Calculated properties

Crystal; Space group; Case; Method; Remark; Result; experiment
monoclinic CsZnInP₂; C2/m; (010) face, 8.3 Å slab; DFT-LDA; -; CBM depth below vacuum 2.99 eV; -
monoclinic silica; C2; Sb at the Si position (site 4 of 4), Sb doping level: 25%; DD-RSH-CAM; doubtful; theoretical largest gap near EF 5.258 eV; undoped SiO2 (phase not stated): band gap = 9.0 eV (indirect)
SrY4In5; P4/mmm; (110) surface, 5.3 Å film; WC; doubtful: it includes the strain energy of another functional's geometry; γ_surf 0.99 J m⁻²; -
Ti3TaCoAl5; P4mm; neutral Al-on-Ti antisite (site 2 of 3), 40-atom cell; r2SCAN meta-GGA; -; "average outward displacement of the defect's nearest neighbors 0.006 angstrom; maximum displacement of a host atom from its unrelaxed position 0.064 angstrom"; -
TiNi9Sb2; P4/mmm; neutral Sb-on-Ti antisite, 48-atom cell, from the pure elements; r2SCAN meta-GGA; -; E_f 1.59 eV; -
tetragonal VMoTaO₆; P4̄2₁m; (100) face, 4.8 Å slab; r2SCAN meta-GGA; doubtful: differences from other cells or methods may come from unequal k-meshes, smearings or other settings; maximum local spin moment 1.343 Bohr magnetons; -
tetragonal La₅Ga₂Sn; I4/mcm; neutral missing La atom (14-fold site), supercell size: 32 atoms, reference: pure elements; HSE06 hybrid DFT; doubtful: it includes the strain energy of another functional's geometry; E_f 1.70 eV; -
orthorhombic Nb₅Ge; Cmmm; neutral missing Ge atom, Ge-rich limit, 24-atom supercell; SevenNet-0 (machine-learned potential); doubtful: it relaxed to a cell whose proportions differ from the given one's by over 8%; E_f 2.78 eV; -